Relaxed structures from a DFT study of interstitial N near the interface of amorphous Al2O3 on amorphous InGaZn4O7

They can include metastable forms and reference structures, such as a clean host or a free molecule. Learned potentials proposed many of the starting structures, and made any amorphous part.

A periodic cell (Al52Ga11In11NO155Zn44, charge +3), relaxed in r2SCAN:
274
Lattice="11 0 0 0 11 0 0 0 25.5228" pbc="T T T"
Al 3.627 1.374 0.036
Zn 3.564 4.4 0.063
Zn 0.553 1.345 0.192
O 5.521 3.913 0.173
O 8.56 7.755 0.177
Al 10.68 4.587 0.373
Zn 2.248 6.979 0.391
Zn 5.092 8.655 0.391
Ga 6.647 0.504 0.517
Zn 10.511 7.912 0.459
O 6.997 9.733 0.592
In 7.554 5.817 0.668
O 3.212 8.856 0.797
Zn 8.619 2.321 1.41
O 6.01 7.201 1.431
O 2.985 5.602 1.45
O 3.944 1.901 1.698
O 10.42 1.567 1.821
O 6.875 1.37 2.123
O 7.761 3.987 2.066
O 0.879 7.601 2.101
In 7.74 8.443 2.122
O 10.844 4.472 2.167
In 5.712 3.195 2.257
Zn 4.467 6.513 2.372
Zn 1.353 5.696 2.588
O 8.703 6.603 2.586
Zn 2.377 8.88 2.622
Zn 10.677 10.884 2.719
Ga 3.051 0.952 3.017
O 9.541 9.344 2.951
O 1.661 10.677 2.993
Zn 0.331 2.763 3.169
O 4.887 4.87 3.311
Zn 10.479 7.659 3.511
In 8.955 4.805 3.631
O 3.793 7.888 3.626
O 6.954 9.575 3.66
Zn 6.311 0.598 3.824
O 2.15 2.391 3.844
O 4.389 10.963 3.794
O 5.453 2.485 4.379
Zn 5.252 8.955 4.408
O 1.957 5.439 4.452
In 3.451 3.83 4.616
Ga 8.664 10.001 4.595
O 10.205 3.35 4.727
O 10.298 0.159 4.754
Zn 5.755 5.753 4.812
O 0.961 8.388 4.846
O 9.968 6.315 5.046
Zn 1.093 10.344 4.991
Zn 2.626 7.263 5.08
O 7.667 0.419 5.341
O 7.573 5 5.271
O 6.381 7.386 5.54
Zn 4.285 0.528 5.659
In 0.385 4.819 5.747
Zn 9.413 1.56 5.845
O 8.944 8.654 5.834
Ga 8.16 6.863 5.873
In 6.443 3.238 6.133
O 4.65 4.652 6.07
O 2.418 0.184 6.154
O 4.994 9.732 6.194
In 10.803 7.977 6.576
O 1.823 3.541 6.671
Zn 1.452 1.643 6.811
Zn 6.623 10.736 6.847
O 3.278 7.639 6.855
O 5.398 1.424 7.034
O 8.191 2.44 7.103
Zn 5.332 8.084 7.17
Zn 2.861 9.551 7.337
O 0.584 6.152 7.43
O 10.713 1.412 7.548
O 8.709 6.843 7.716
O 0.886 9.284 7.707
Zn 4.639 5.058 7.951
O 6.219 3.978 8.207
Zn 2.318 6.79 8.268
Zn 9.707 2.824 8.433
O 6.723 9.582 8.391
Zn 4.188 1.129 8.511
Ga 1.961 3.756 8.521
O 5.6 6.699 8.476
Zn 0.099 10.793 8.569
Zn 6.931 2.23 8.658
Zn 7.29 5.593 8.667
Zn 10.266 5.741 8.893
O 3.813 10.254 8.928
O 2.581 2.08 8.975
O 3.107 5.036 9.148
In 8.278 8.427 9.095
O 8.803 4.473 9.178
O 0.363 3.935 9.384
O 9.483 10.066 9.574
O 5.656 1.352 9.889
O 8.557 2.016 10.022
O 2.471 7.497 10.016
Zn 5.647 10.188 9.989
O 10.445 7.064 10.311
Zn 5.513 7.21 10.303
O 1.101 10.88 10.28
O 7.522 7.014 10.436
Ga 8.485 0.287 10.62
In 2.797 9.521 10.646
Ga 8.392 3.732 10.836
In 2.126 1.597 10.963
Ga 1.073 7.142 11.126
Zn 3.444 5.144 11.157
O 4.756 8.797 11.173
Zn 10.694 9.775 11.24
Ga 5.433 2.397 11.347
Zn 0.339 4.259 11.307
O 7.114 10.34 11.285
O 6.662 3.783 11.416
O 3.78 3.216 11.693
O 9.543 4.813 11.788
Zn 8.976 6.865 11.77
O 3.423 0.237 11.856
O 4.948 6.134 11.931
O 1.228 8.737 12.042
O 9.607 0.23 12.097
O 1.567 5.602 12.134
O 0.683 2.521 12.156
O 9.38 8.622 12.58
Zn 6.456 5.232 12.741
Zn 5.106 7.912 12.811
Ga 10.152 1.703 12.938
Zn 7.842 9.714 12.97
O 5.65 1.514 13.099
O 8.638 2.734 13.239
Al 4.091 0.5 13.428
O 8 6.072 13.649
Zn 10.997 8.721 13.614
Zn 4.296 3.301 13.737
Zn 9.336 4.634 13.736
Al 1.33 5.668 14.025
Ga 7.103 2.229 14.139
O 6.444 8.37 14.089
Zn 1.467 2.468 14.216
O 0.088 6.91 14.21
O 2.931 7.154 14.232
O 3.232 1.766 14.254
O 6.159 3.938 14.315
O 0.175 4.192 14.317
O 3.099 4.891 14.264
O 0.025 1.225 14.436
O 4.198 9.906 14.356
N 3.88 6.138 14.553
O 7.215 10.744 14.573
O 1.28 9.666 14.79
Al 7.574 7.232 14.95
Al 2.832 8.883 15.034
Al 5.818 9.803 15.237
Al 0.32 10.967 15.568
O 7.831 1.896 15.845
O 4.037 5.955 15.93
O 8.988 7.84 15.876
Al 8.104 0.187 16.03
Al 6.064 4.642 16.014
O 1.358 5.662 15.998
Al 10.851 6.896 15.958
O 9.674 10.407 15.959
O 6.568 6.365 16.11
O 1.711 3.145 16.183
Al 0.126 4.189 16.182
O 4.639 3.455 16.305
Al 2.986 4.381 16.308
O 5.361 0.236 16.52
O 9.905 5.533 16.477
O 3.065 8.364 16.678
O 6.312 8.917 16.679
O 7.5 4.187 16.945
O 0.928 0.502 17.037
Al 9.626 9.008 17.036
O 0.251 8.264 17.054
Al 4.889 1.851 17.155
O 10.149 3.119 17.188
Al 1.632 1.961 17.532
Al 8.044 2.588 17.51
Al 8.614 5.353 17.628
Al 3.434 6.649 17.586
Al 6.379 7.47 17.773
O 7.725 10.944 17.751
O 3.322 1.544 17.925
Al 1.772 8.718 17.932
O 3.046 4.881 17.972
Al 6.053 10.266 17.998
O 6.249 2.392 18.216
O 5.003 6.533 18.405
O 7.76 6.618 18.497
O 2.304 7.264 18.709
O 9.475 9.462 18.718
O 8.956 1.9 18.904
O 1.209 2.979 18.907
O 2.211 10.1 18.874
Al 10.322 3.137 19.055
O 9.174 4.583 19.147
O 5.895 8.815 19.054
O 5.113 0.189 19.331
Al 8.973 0.166 19.261
Al 3.346 0.391 19.293
Al 2.537 4.236 19.555
Al 5.778 3.126 19.743
O 6.469 4.735 20.05
O 3.979 3.144 20.083
O 1.109 5.317 20.091
Al 5.186 5.952 20.1
Al 9.98 8.547 20.115
Al 8.167 5.643 20.198
O 0.705 8.466 20.154
O 10.677 0.281 20.283
Al 1.967 6.998 20.41
O 9.271 7.045 20.465
Al 1.181 10.193 20.477
O 3.555 5.605 20.632
Al 5.013 8.667 20.596
O 7.778 10.879 20.563
O 2.453 0.473 20.823
Al 6.124 0.382 20.914
O 10.57 3.035 20.898
O 3.284 8.36 21.004
O 5.923 2.11 21.165
O 5.848 7.182 21.186
Al 0.566 4.372 21.449
Al 10.749 1.46 21.69
O 9.517 9.222 21.68
O 5.292 10.011 21.663
Al 4.256 2.662 21.858
O 2.206 3.782 22.032
O 8.388 5.561 22.044
O 1.819 6.657 22.175
Al 9.019 7.314 22.218
Al 8.413 10.523 22.252
O 0.948 10.104 22.389
O 9.237 1.17 22.539
Al 3.285 5.358 22.537
Al 2.356 0.355 22.623
O 3.978 1.172 22.779
O 4.719 4.122 22.804
Al 2.972 8.099 22.788
O 6.834 0.351 22.977
O 1.067 1.654 22.954
O 10.786 4.804 22.986
O 7.624 7.962 23.015
Al 5.97 7.242 23.105
O 4.208 6.851 23.165
O 10.436 7.51 23.288
O 7.544 3.403 23.403
Al 8.952 4.59 23.37
Al 10.612 9.334 23.412
Al 5.067 10.579 23.404
O 3.256 9.868 23.507
Al 7.891 1.689 23.562
Al 0.812 6.369 23.694
Al 1.646 3.291 23.791
O 8.958 9.977 23.921
Al 6.035 4.24 24.006
O 2.273 5.106 24.099
O 5.747 8.889 24.101
O 6.538 5.9 24.212
O 1.933 7.884 24.255
Al 7.701 8.902 24.572
O 3.044 2.761 24.74
Al 2.119 9.589 25.039
O 5.053 0.429 25.092
O 0.413 3.181 25.136
O 9.072 4.732 25.149
O 0.293 9.558 25.122
O 8.01 1.486 25.282
O 2.181 0.346 25.502
O 0.336 6.155 25.453

A periodic cell (Al52Ga11In11NO155Zn44, charge +2, net moment 1 μB), relaxed in r2SCAN:
274
Lattice="11 0 0 0 11 0 0 0 25.5228" pbc="T T T"
Al 3.627 1.382 0.057
Zn 3.576 4.422 0.062
Zn 0.556 1.364 0.215
O 5.534 3.939 0.182
O 8.562 7.774 0.175
Al 10.677 4.606 0.356
Zn 2.243 6.993 0.392
Zn 5.09 8.668 0.366
Ga 6.644 0.515 0.512
Zn 10.514 7.929 0.452
O 6.984 9.739 0.582
In 7.557 5.825 0.665
O 3.211 8.869 0.791
Zn 8.627 2.313 1.424
O 6.011 7.211 1.413
O 2.99 5.618 1.453
O 3.961 1.888 1.717
O 10.426 1.563 1.843
O 6.882 1.371 2.125
O 7.764 3.987 2.071
O 0.881 7.612 2.081
In 7.743 8.457 2.121
O 10.844 4.486 2.151
In 5.71 3.195 2.279
Zn 4.479 6.519 2.374
Zn 1.354 5.706 2.588
O 8.708 6.611 2.578
Zn 2.37 8.895 2.639
Zn 10.719 10.897 2.805
O 9.539 9.361 2.968
O 1.678 10.681 3.045
Ga 3.058 0.949 3.057
Zn 0.342 2.787 3.167
O 4.89 4.876 3.328
Zn 10.48 7.667 3.502
In 8.952 4.817 3.639
O 3.801 7.891 3.623
O 6.955 9.551 3.682
Zn 6.341 0.578 3.823
O 2.164 2.426 3.82
O 4.423 10.958 3.792
O 5.453 2.475 4.41
Zn 5.242 8.959 4.441
O 1.943 5.443 4.456
In 3.44 3.848 4.647
Ga 8.669 9.985 4.626
O 10.204 3.359 4.717
O 10.3 0.143 4.807
Zn 5.749 5.761 4.838
O 0.954 8.358 4.806
O 9.958 6.305 5.061
Zn 2.625 7.265 5.071
Zn 1.07 10.317 5.187
O 7.569 4.999 5.28
O 7.671 0.408 5.357
Zn 4.363 0.597 5.645
O 6.373 7.378 5.597
In 0.372 4.822 5.769
Zn 9.442 1.577 5.873
Ga 8.147 6.843 5.936
O 8.935 8.63 5.86
O 2.503 0.291 6.129
O 4.66 4.649 6.093
In 6.461 3.239 6.163
O 4.983 9.739 6.221
In 10.803 7.95 6.559
O 1.831 3.607 6.699
O 3.298 7.645 6.836
Zn 1.548 1.68 6.934
Zn 6.641 10.721 6.876
O 5.456 1.422 7.073
O 8.215 2.451 7.125
Zn 5.393 8.096 7.25
Zn 2.968 9.591 7.263
O 0.887 9.493 7.365
O 0.546 6.169 7.474
O 10.746 1.498 7.557
O 8.693 6.804 7.776
Zn 4.67 5.08 7.972
O 6.224 3.964 8.234
Zn 2.346 6.776 8.225
O 6.761 9.51 8.377
Zn 4.226 1.128 8.549
Zn 9.71 2.843 8.495
Zn 0.11 10.821 8.489
Ga 1.962 3.815 8.559
O 5.601 6.7 8.574
Zn 6.952 2.219 8.691
Zn 7.287 5.56 8.788
O 2.591 2.106 8.908
O 3.87 10.236 8.898
Zn 10.225 5.713 8.973
O 3.121 5.104 9.149
In 8.3 8.39 9.207
O 8.781 4.409 9.303
O 0.399 4.008 9.478
O 9.572 10.04 9.552
O 5.713 1.274 9.916
O 2.206 7.682 9.866
Zn 5.656 10.094 9.996
O 8.582 1.943 10.057
O 1.184 10.925 10.154
O 10.287 7.055 10.422
O 7.525 6.971 10.513
Zn 5.549 7.134 10.461
Ga 8.533 0.219 10.617
In 2.846 9.508 10.614
In 2.149 1.639 10.956
Ga 8.367 3.616 10.98
Ga 0.981 7.173 11.095
Zn 3.483 5.048 11.16
O 4.745 8.729 11.221
Zn 10.864 9.942 11.171
O 7.245 10.098 11.172
Ga 5.401 2.347 11.358
O 6.601 3.752 11.447
Zn 0.354 4.285 11.462
O 3.713 3.119 11.553
O 3.408 0.18 11.758
O 9.528 4.738 11.877
Zn 8.875 6.719 11.911
O 1.692 5.687 12.038
O 4.916 6.03 12.02
O 0.589 2.449 12.105
O 1.003 8.735 12.071
O 9.592 0.031 12.167
O 5.557 1.413 13.038
Ga 10.128 1.593 12.978
Zn 6.281 5.054 12.964
Zn 4.859 7.821 13.009
Zn 7.784 9.683 12.964
O 8.513 2.502 13.06
Al 4.005 0.456 13.356
O 9.068 8.234 13.424
O 7.888 5.914 13.674
Zn 9.14 4.463 13.8
O 3.1 7.551 13.838
Zn 10.982 8.511 13.751
Zn 4.217 3.16 13.916
Al 2.105 6.078 13.861
O 6.474 8.508 14.044
O 3.007 1.637 14.087
Ga 7.083 1.94 14.133
Zn 1.39 2.646 14.154
O 2.823 4.491 14.282
O 10.781 3.903 14.448
O 0.522 6.75 14.391
O 4.237 10.003 14.366
O 10.988 1.184 14.482
O 6.194 3.636 14.453
O 7.221 10.917 14.589
Al 7.877 7.421 14.671
O 1.268 9.649 14.805
Al 2.876 8.915 14.932
Al 5.832 9.849 15.228
N 5.419 6.37 15.265
Al 0.298 10.905 15.581
O 7.938 1.925 15.89
O 6.536 6.697 15.898
O 9.637 10.201 15.927
Al 8.184 0.201 16.095
O 4.377 3.07 16.082
O 4.788 5.473 16.149
Al 0.555 6.692 16.147
Al 10.91 3.883 16.158
Al 2.98 4.319 16.161
O 2.19 6.017 16.178
O 8.893 7.462 16.219
O 1.56 3.199 16.288
Al 5.988 4.022 16.26
O 5.347 0.238 16.544
O 3.211 8.445 16.597
O 6.435 9.053 16.713
O 7.697 4.396 16.767
O 10.46 5.483 16.774
Al 9.712 8.815 17.04
O 0.779 0.486 17.097
O 0.396 8.223 17.063
Al 4.71 1.735 17.171
O 10.05 2.921 17.274
Al 8.77 5.701 17.443
Al 8.251 2.769 17.457
Al 3.442 6.47 17.505
Al 1.505 1.948 17.582
O 7.753 0.069 17.807
O 6.067 2.791 17.916
Al 6.367 7.66 17.862
Al 1.97 8.732 17.855
O 3.18 1.503 17.971
O 3.239 4.683 17.958
Al 6.099 10.377 17.997
O 4.981 6.701 18.429
O 7.699 6.683 18.484
O 2.372 7.236 18.659
O 9.499 9.469 18.674
O 2.284 10.071 18.903
O 1.125 2.983 18.963
O 9.181 4.689 19.017
O 8.799 2.025 19.057
Al 10.253 3.204 19.149
O 5.89 8.973 19.091
Al 8.976 0.231 19.248
Al 3.354 0.409 19.337
O 5.164 0.408 19.262
Al 2.535 4.202 19.517
Al 5.727 3.195 19.65
O 6.439 4.782 19.996
O 3.949 3.106 20.098
O 1.134 5.327 20.064
Al 8.149 5.678 20.097
Al 5.174 6.014 20.067
Al 9.995 8.578 20.091
O 0.719 8.46 20.183
O 10.685 0.326 20.263
Al 1.986 7.008 20.367
O 9.256 7.083 20.42
Al 1.188 10.189 20.471
O 3.573 5.602 20.627
Al 5.001 8.707 20.604
O 7.796 10.88 20.559
O 2.442 0.479 20.836
Al 6.169 0.455 20.905
O 10.528 3.105 20.965
O 3.287 8.375 21.005
O 5.979 2.192 21.089
O 5.85 7.233 21.171
Al 0.585 4.428 21.456
O 5.255 10.104 21.604
Al 10.758 1.494 21.69
O 9.529 9.243 21.667
Al 4.315 2.68 21.842
O 2.194 3.815 22.048
O 8.39 5.57 21.982
O 1.827 6.66 22.157
Al 9.021 7.321 22.178
Al 8.427 10.543 22.237
O 0.941 10.131 22.386
O 9.251 1.182 22.542
Al 3.289 5.367 22.524
Al 2.356 0.379 22.625
O 3.997 1.201 22.758
O 4.729 4.131 22.81
Al 2.97 8.104 22.779
O 6.83 0.398 22.936
O 1.078 1.677 22.952
O 10.786 4.86 22.986
O 7.636 7.963 23.005
Al 5.977 7.255 23.085
O 4.216 6.864 23.155
Al 8.948 4.626 23.336
O 10.433 7.527 23.265
O 7.55 3.422 23.398
Al 10.608 9.347 23.394
Al 5.061 10.621 23.375
O 3.256 9.893 23.496
Al 7.906 1.711 23.558
Al 0.811 6.39 23.681
Al 1.662 3.307 23.795
O 8.946 9.993 23.908
Al 6.043 4.256 24.009
O 2.289 5.126 24.107
O 5.751 8.921 24.062
O 6.547 5.916 24.197
O 1.937 7.898 24.243
Al 7.703 8.909 24.559
O 3.05 2.77 24.759
Al 2.117 9.602 25.032
O 5.055 0.453 25.076
O 0.413 3.194 25.128
O 9.07 4.757 25.126
O 0.29 9.568 25.104
O 8.008 1.498 25.278
O 0.336 6.175 25.44
O 2.179 0.358 25.502

A periodic cell (Al52Ga11In11NO155Zn44, charge +1, net moment 2 μB), relaxed in r2SCAN:
274
Lattice="11 0 0 0 11 0 0 0 25.5228" pbc="T T T"
Al 3.637 1.358 0.04
Zn 3.59 4.403 0.047
Zn 0.56 1.329 0.172
O 5.54 3.911 0.174
O 8.566 7.75 0.176
Al 10.689 4.584 0.351
Zn 2.273 6.954 0.355
Zn 10.523 7.903 0.425
Zn 5.098 8.637 0.382
Ga 6.656 0.5 0.524
O 7.015 9.73 0.593
In 7.561 5.813 0.657
O 3.219 8.839 0.792
Zn 8.625 2.311 1.415
O 2.998 5.599 1.444
O 6.013 7.195 1.434
O 3.972 1.87 1.702
O 10.426 1.55 1.81
O 6.888 1.358 2.135
O 7.759 3.98 2.056
O 10.849 4.469 2.143
O 0.873 7.599 2.088
In 7.744 8.443 2.124
In 5.71 3.186 2.269
Zn 4.469 6.509 2.381
Zn 1.354 5.696 2.565
O 8.696 6.593 2.57
Zn 2.367 8.875 2.611
Zn 10.68 10.883 2.746
Ga 3.056 0.942 3.027
O 9.535 9.342 2.968
O 1.663 10.669 3.01
Zn 0.326 2.764 3.151
O 4.865 4.859 3.318
Zn 10.474 7.649 3.495
In 8.933 4.803 3.628
O 3.796 7.896 3.621
O 6.954 9.571 3.666
O 2.152 2.404 3.792
O 4.393 10.967 3.822
Zn 6.312 0.608 3.856
O 5.481 2.49 4.382
O 1.94 5.452 4.437
Zn 5.258 8.95 4.429
In 3.414 3.826 4.643
Ga 8.65 9.995 4.618
O 10.18 3.35 4.69
O 10.282 0.154 4.769
Zn 5.734 5.736 4.821
O 0.939 8.379 4.828
O 9.942 6.315 5.031
Zn 1.072 10.335 5.034
Zn 2.611 7.276 5.065
O 7.557 4.998 5.266
O 7.662 0.41 5.38
O 6.351 7.367 5.563
Zn 4.284 0.505 5.699
In 0.356 4.811 5.719
Zn 9.409 1.554 5.892
Ga 8.129 6.84 5.901
O 8.909 8.644 5.86
O 4.629 4.647 6.08
O 2.419 0.17 6.154
In 6.434 3.228 6.162
O 5.043 9.732 6.208
O 1.788 3.515 6.59
In 10.782 7.958 6.557
O 3.258 7.684 6.832
Zn 6.624 10.753 6.918
O 5.385 1.433 7.048
Zn 1.47 1.58 6.951
O 8.188 2.472 7.123
Zn 5.318 8.092 7.202
O 0.546 6.141 7.404
Zn 2.82 9.571 7.393
O 10.672 1.433 7.571
O 0.812 9.358 7.622
O 8.688 6.815 7.729
Zn 4.649 5.083 7.961
O 6.218 4.012 8.208
Zn 2.281 6.798 8.213
Ga 1.903 3.748 8.439
Zn 9.679 2.844 8.508
O 5.56 6.721 8.539
O 6.737 9.586 8.461
Zn 4.195 1.173 8.565
Zn 0.028 10.802 8.61
Zn 6.958 2.299 8.736
O 2.484 2.037 8.826
Zn 7.278 5.594 8.821
Zn 10.207 5.71 8.899
O 3.844 10.27 8.932
O 3.035 5.056 9.026
In 8.387 8.479 9.072
O 8.765 4.449 9.336
O 0.348 3.973 9.368
O 9.483 10.128 9.679
O 5.656 1.403 9.925
O 2.409 7.604 9.908
O 8.527 2.015 10.042
Zn 5.68 10.293 10.076
O 10.392 7.13 10.222
O 1.117 10.907 10.244
Zn 5.62 7.494 10.266
O 7.532 7.101 10.394
In 2.799 9.553 10.656
Ga 8.524 0.351 10.795
In 2.08 1.621 10.947
Zn 3.118 4.928 10.998
Ga 1.029 7.229 11.042
Ga 8.391 3.638 11.054
Zn 0.289 4.351 11.331
O 4.746 8.814 11.251
Ga 5.362 2.502 11.37
O 3.609 3.086 11.355
O 6.575 3.928 11.375
Zn 10.742 9.948 11.401
O 7.125 10.393 11.39
Zn 8.956 6.985 11.731
O 3.424 0.237 11.816
O 9.513 4.926 11.853
O 1.583 5.715 12.026
O 1.182 8.777 12.017
O 0.658 2.63 12.111
O 9.718 0.39 12.189
N 4.443 5.595 12.299
O 5.458 6.342 12.304
O 9.435 8.67 12.649
O 8.413 2.619 12.901
Zn 6.934 5.042 12.967
O 5.571 1.641 13.099
Ga 10.147 1.956 13.116
Zn 4.827 8.209 13.087
Zn 7.838 9.699 13.054
Al 4.072 0.549 13.39
O 8.156 6.306 13.683
Zn 0.056 8.606 13.694
Zn 9.832 5.349 13.791
O 3.09 7.571 13.864
Zn 1.534 2.729 14.126
Zn 4.326 3.257 14.126
Al 2.083 6.099 14.061
O 6.489 8.476 14.138
Ga 7.104 2.237 14.156
O 2.725 4.427 14.244
O 3.147 1.68 14.258
O 0.302 6.712 14.251
O 4.288 10.002 14.328
O 0.182 1.25 14.403
O 10.575 3.743 14.399
O 6.244 3.974 14.413
O 7.239 10.851 14.6
O 1.284 9.654 14.819
Al 7.645 7.384 15.017
Al 2.89 8.937 14.966
Al 5.863 9.876 15.294
Al 0.398 0.016 15.552
O 7.868 1.946 15.836
O 9.131 7.826 15.891
Al 8.195 0.241 16.04
O 4.366 5.676 16.011
O 1.883 6.054 16.01
O 9.743 10.425 15.962
Al 10.784 3.785 16.129
Al 5.939 4.802 16.084
Al 0.235 6.751 16.086
O 4.58 3.236 16.172
Al 2.982 4.425 16.17
O 6.792 6.438 16.195
O 1.51 3.264 16.281
O 5.36 0.195 16.579
O 10.171 5.439 16.613
O 3.24 8.458 16.603
O 6.482 8.972 16.704
O 7.435 4.224 17.024
Al 9.787 8.992 17.01
O 0.931 0.545 17.061
O 0.397 8.237 17.088
Al 4.856 1.809 17.155
O 9.879 2.905 17.287
Al 3.531 6.486 17.413
Al 1.635 2.005 17.556
Al 7.987 2.591 17.573
Al 8.631 5.393 17.585
O 7.775 0.06 17.769
Al 6.447 7.485 17.783
Al 1.984 8.687 17.855
O 3.303 1.547 17.969
O 3.085 4.732 17.951
Al 6.127 10.283 18.016
O 6.19 2.382 18.225
O 5.059 6.556 18.422
O 7.818 6.636 18.557
O 2.462 7.218 18.637
O 9.515 9.466 18.696
O 2.258 10.066 18.869
O 1.119 2.943 18.958
O 8.805 1.944 19.141
Al 10.23 3.099 19.142
O 9.213 4.612 19.137
O 5.967 8.835 19.066
Al 8.974 0.178 19.278
Al 3.365 0.373 19.293
O 5.131 0.175 19.35
Al 2.53 4.192 19.51
Al 5.769 3.121 19.753
O 3.967 3.113 20.125
O 6.481 4.719 20.071
O 1.152 5.311 20.077
Al 5.209 5.951 20.077
Al 10.028 8.531 20.089
Al 8.194 5.656 20.172
O 0.755 8.429 20.161
O 10.703 0.28 20.286
Al 2.043 6.976 20.343
Al 1.211 10.163 20.447
O 9.343 7.028 20.484
O 3.59 5.592 20.644
Al 5.049 8.662 20.577
O 7.78 10.813 20.578
O 2.472 0.445 20.824
Al 6.137 0.366 20.906
O 10.551 3.053 20.978
O 3.322 8.353 20.991
O 5.935 2.093 21.18
O 5.871 7.178 21.189
Al 0.588 4.391 21.442
Al 10.764 1.45 21.698
O 9.557 9.212 21.674
O 5.308 9.998 21.672
Al 4.277 2.641 21.869
O 8.388 5.569 22.042
O 2.201 3.779 22.058
O 1.845 6.651 22.151
Al 9.045 7.314 22.211
Al 8.426 10.493 22.252
O 0.976 10.081 22.385
O 9.252 1.14 22.546
Al 3.302 5.351 22.519
Al 2.37 0.332 22.612
O 3.984 1.16 22.801
O 4.727 4.1 22.826
Al 2.984 8.085 22.761
O 6.849 0.333 22.998
O 1.085 1.627 22.967
O 10.803 4.835 22.983
O 7.643 7.966 23.005
Al 5.988 7.236 23.084
O 4.225 6.846 23.169
Al 8.972 4.59 23.348
O 10.447 7.509 23.304
O 7.566 3.393 23.401
Al 10.631 9.328 23.392
Al 5.083 10.569 23.403
O 3.276 9.854 23.509
Al 7.907 1.675 23.558
Al 0.829 6.367 23.67
Al 1.662 3.281 23.788
O 8.977 9.961 23.923
Al 6.057 4.233 24.001
O 2.298 5.109 24.105
O 5.769 8.877 24.106
O 6.549 5.897 24.208
O 1.945 7.878 24.238
Al 7.712 8.897 24.567
O 3.041 2.752 24.767
Al 2.134 9.576 25.027
O 5.064 0.414 25.1
O 0.41 3.169 25.116
O 9.082 4.736 25.133
O 0.309 9.556 25.111
O 8.016 1.485 25.284
O 0.356 6.149 25.441
O 2.194 0.328 25.517
